Task: estimate the rVV10 result for a film with its surfaces parallel to the (110) planes of MoCr (≈10-Å-thick layer).
Answer: density of electronic states g(E) within roughly 0.2 eV on either side of the Fermi level 0.973 states/eV per atom